Computed values

When orthorhombic Cd5Te4S (Imm2, No. 44) is calculated with r2SCAN+rVV10, the bulk modulus is 45 GPa.
When orthorhombic PtSi (Pnma) is calculated with DFT (r2SCAN), the bulk modulus is 188 GPa.